Crystal; Symmetry; Theory; Remark; Formation energy [eV/atom]
SnPbTe2; R-3m; PET-OMat-S (machine-learned potential); -; -0.35
Ni5Cu4; I4/mmm; r2SCAN meta-GGA; doubtful; 0.06
Au4Ag3CdIn; Cm; HSE06 hybrid DFT; -; -0.14
CdSbP; C2; r2SCAN meta-GGA; -; -0.07
PtSSe; Pm; r²SCAN+SOC; doubtful: it includes the strain energy of another functional's geometry; -0.44
NbHf5B4; P4/m; PET-OMat-S (machine-learned potential); -; -0.48
Sc3CuO6; P-1; DFT (PBEsol); -; -2.82
Al2GaPAs2; Immm; DFT (PBEsol); -; -0.20
Ti2Pt12ZnGa; I4/mmm; AM05; doubtful: it includes the strain energy of another functional's geometry; -0.68
Au3Pd2Ca2; C2/m; r²SCAN+SOC; doubtful: it includes the strain energy of another functional's geometry; -0.69
Bi2AgCu3O6; P21/c; DFT (PBEsol); -; -0.73
ScSmSi; I4/mmm; r2SCAN meta-GGA; doubtful: it includes the strain energy of another functional's geometry; -0.64